Computed values

According to r²SCAN+rVV10, Fr5HBr4 in I4/mmm has a calculated electronic band gap of 2.8 eV.